Computed values

DFT (r2SCAN) gives Zn3ScGaO6 in R3m an energy of formation of -2.2 eV per atom.
DFT (r2SCAN) gives orthorhombic SrMg2Pd in Cmcm an energy of formation of -0.4 eV per atom.
r2SCAN+rVV10 gives tetragonal AgIn5Te8 in P-42m a net moment of 0.0 μB per atom.
r2SCAN+rVV10 predicts that tetragonal LiBaBi2Br in P4/nmm has an energy above competing phases of 23 meV/atom and a states at Fermi level of 0.36 per eV per atom.
r2SCAN+rVV10 predicts that tetragonal RbPd5BiS2 in P4/mmm has an energy of formation of -0.5 eV per atom.
r2SCAN+rVV10 gives orthorhombic Nb2SeSI2 in Imm2 an energy of formation of -1.0 eV per atom.
DFT (r2SCAN) gives Ag3Ir(CN)6 in Cm (no spin) a theoretical least direct gap of 4.10 eV.
DFT (r2SCAN) gives CaMgTe2 in R-3m an electronic permittivity by r2SCAN of 6.60.